crystal	case	theory	remark	E_des(etch product) [eV]
amorphous-phase AlF3	reaction AlCl2* + F* → Al vacancy + AlFCl2(g) at a top Al atom (originally bonded to 5 F), 1.39 nm² supercell	r2SCAN+rVV10	not checked against measurements; one site of one small amorphous model	4.01
amorphous-phase HfOF2	reaction HfBr3* + F* → Hf vacancy + HfFBr3(g) at a top Hf atom (originally bonded to 6 F), 1.39 nm² supercell	r2SCAN+rVV10	not checked against measurements; a state may be metastable; one site of one small amorphous model	2.76
HfF4(100) with one added HfF4 unit	reaction Hf(CH3)2* + 2 F* → HfF2(CH3)2(g) at the added Hf atom (originally bonded to 6 F), 1.52 nm² cell	rev-vdW-DF2//r2SCAN+rVV10	not checked against measurements	1.11
MgCl2(10-14)	reaction MgBr* + Cl* → Mg vacancy + MgClBr(g) at a top Mg atom (originally bonded to 5 Cl), 1.56 nm² cell	ωB97M-V//r2SCAN+rVV10	not checked against measurements	3.33